According to LAK on r2SCAN geometries, a Ga atom (neighbours O at 1.89, 1.89 and 1.94 Å; nearest metal In at 2.99 Å; 1.88 Å from the defect) with the most spin in its sphere at an O vacancy holding one H (charge 0; as H on metal; the missing O was bonded to 2 In and 1 Ga; nearest metals Ga at 1.9 Å, In at 2.3 Å, Zn at 2.7 Å, In at 2.7 Å and In at 3.6 Å) in amorphous InGaZnO4 quenched at 270 K/ps (remark: not checked against measurements; a learned potential made the glass; it may ionize in a larger cell; the isotropic part lacks core polarization; this form is never the stable one in HSE06) has an isotropic ⁶⁹Ga hyperfine interaction A_iso of 4352 MHz, a ⁶⁹Ga principal hyperfine coupling (smallest in magnitude) of 4268 MHz, an intermediate-magnitude principal value of the ⁶⁹Ga hyperfine tensor of 4270 MHz and a ⁶⁹Ga HFC tensor principal value of greatest magnitude of 4518 MHz.